At the rev-vdW-DF2//r2SCAN+rVV10 level, the reaction Mo(NMe2)4 → C8H23MoN4* + H* (by C-H scission; Mo(NMe2)4 = tetrakis(dimethylamido)molybdenum) at a full inhibitor layer of acetic acid (bound by AcOH → C2H3O* + O* + ½ H2; 3.9 per nm²) on clean Mo(110) (supercell area of 1.54 nm²) (remark: not checked against measurements; a product has no bond to the surface, and might desorb) shows a ΔE_r for forming the adsorbed products from the non-interacting reactants of -0.41 eV.

At the HISS level, the point defect Ir_i in alpha-Al2O3 (R-3c) (total spin moment of 1 μB in the +2 charge state and 0 μB in the +1 charge state) shows a total mass-weighted distortion ΔQ (+2/+1) of 4.64 amu^½ Å and a maximum ionic displacement between the +2 and +1 charge states of 0.29 Å.

According to rev-vdW-DF2//r2SCAN+rVV10, the reaction Zr* + 4 F* + 2 CH4(g) → Zr vacancy + ZrF2(CH3)2(g) + 2 HF(g) at a top Zr atom (originally bonded to already come out onto the surface, 6.4 Å from its site, and has 6 F) on fluorinated monoclinic ZrO2(-111), with 18.0 F per nm² (in a rebuilt form of the surface, 1.33 nm² cell) (remark: r2SCAN+rVV10 missed its lab check on which materials etch; the surface has many rebuilt forms, and lower ones may exist; the surface is metastable, as it has a lower form) has an overall reaction energy, normalised to the number of atoms removed of 6.78 eV.

According to RPBE, the point defect Fe_Co in face-centered cubic Co (remark: this method missed its lab check) has an elastic dipole P, with P_ij = P δ_ij (positive for expansion of the host) of 1.3 eV.

At the RPBE//rev-vdW-DF2 level, the reaction CH3NC(CH3)NC* → CH2NC(CH3)NC* + H* on Co/Si-terminated CoSi(100) (remark: not checked against measurements) shows a reaction energy for separately adsorbed reactants and products of 0.33 eV.

According to LDA, a perovskite SrTiO3 supercell of 8 formula units with 1 Ti replaced by Al and another 1 by Ta (lowest-energy configuration found, zero stress, space group Pm, pseudocubic axes with a ≤ b ≤ c) (remark: not checked against measurements; omits the quantum motion that keeps real SrTiO3 non-polar; includes local shifts around the defects) has a mean polar displacement Δ_Ti along a of 0.020 Å, a mean Ti polar displacement along the b axis of 0.019 Å and a c component of the average Ti polar displacement of 0.000 Å.

At the ωB97M-V//ωB97X-D3(BJ) level, the gas-phase ion-pair formation e⁻ + Mo(EtCp)(CO) → Mo(EtCp)⁻ + CO⁺ + e⁻ (remark: not checked against measurements) shows a thermochemical threshold at 0 K of 15.41 eV.

At the r2SCAN+rVV10//rev-vdW-DF2 level, the reaction NbCl2* → NbCl* + Cl* on Si-terminated NbSi2(10-12) (remark: the same calculation in rev-vdW-DF2 missed its lab check; the surface itself rearranges; the saddle has no imaginary mode on a rigid slab) shows an activation barrier relative to the adsorbed reactant of 0.25 eV.

According to PBE0-D3(BJ)//ωB97X-D3(BJ), the gas-phase reaction Si(CH3)3(NHSi(CH3)3) + Si(CH3)(OSiH3)3 → Si(CH3)4 + Si(CH3)3(NHSi(OSiH3)3) (second reactant: a molecular model of a methyl; surface modeled: a low-k organosilicate) (remark: not checked against measurements) has a singlet TS enthalpy relative to isolated reactants (T = 298 K) of 225.0 kJ/mol.

According to scalar-relativistic r2SCAN, an isolated pair of neutral N and Si atoms (lowest electronic state found, positive if the Si end is positive) has a dipole moment at R = 0.4 Å of -2.55 D, a dipole moment at R = 0.45 Å of -2.66 D, a dipole moment at R = 0.5 Å of -2.64 D, a dipole moment at R = 0.6 Å of -2.45 D, a dipole moment at R = 0.7 Å of -2.19 D and a dipole moment at R = 0.8 Å of 0.25 D.

According to B2GP-PLYP-D3(BJ)//ωB97X-D3(BJ), the gas-phase dissociative ionization e⁻ + Ga(C5Me5) → Ga⁺ + C5Me5 + 2 e⁻ (remark: not checked against measurements) has a thermochemical threshold at 0 K of 9.49 eV.

According to HSE06, near-interfacial V_O in an amorphous Al2O3/InGa3Zn2O8 bilayer, both layers amorphous (2.3 Å into the amorphous InGa3Zn2O8 from interface 2, total charge +2, reaction: H in the O vacancy + H on a nearby anion → the vacancy + H2) (remark: one path at one site in one model; the H2 is bound to the site; may include a change elsewhere in the stack; more than one step, with one saddle converged; the reactants have a lower arrangement; not checked against measurements) has a forward activation energy of 1.49 eV.

According to PBE0-D3(BJ)//ωB97X-D3(BJ), gaseous Ta(NMe2)5 (name: pentakis(dimethylamido)tantalum (PDMAT)) (remark: not checked against measurements) has a vertical ionisation energy (VIE) of 6.69 eV and an AIE of 6.03 eV.

According to optB86b-vdW on r2SCAN geometries, the point defect Cu_W in WSi2 (I4/mmm) (remark: not checked against measurements; may not be converged with the cell's size) has a Cu impurity formation energy, referenced to bulk Cu and bulk W of 2.79 eV.

At the r2SCAN+rVV10 level, Pca2_1 Hf0.5Zr0.5O2:Y with 6.25% Y on the cation sublattice and 1.56% compensating plus 3.12% uncompensated V_O on the O sublattice (cell and ions relaxed to zero stress, single Hf15Zr15Y2O61 SQS cell, single-domain state, 1 along the long axis, 3 along P measured from the fluorite phase) (remark: not checked against measurements) shows a piezoelectric stress constant e33 of -1.70 C m⁻², a piezoelectric stress constant e31 of -1.13 C m⁻², a piezoelectric stress constant e32 of -1.51 C m⁻², a piezoelectric stress constant e15 of -0.17 C m⁻² and a piezoelectric stress constant e24 of 0.62 C m⁻².

At the r2SCAN+rVV10 level, an O atom (in CH3O3S; bonded to S, and to Si of the surface) of the adsorbed product of the step OH* + MeSO3H → O3SMe* + H2O on OH-terminated α-cristobalite SiO2(101) bearing 4.9 single Si–OH groups per square nanometer (adsorbed at an areal density of 0.61/nm²) (remark: the product may have lower forms) shows a bond distance R(O–S) of 1.57 Å, an adsorbate–substrate bond distance d(O–Si) of 1.66 Å and a vertical distance above the highest heavy atom of the adsorbate-free surface of 0.1 Å.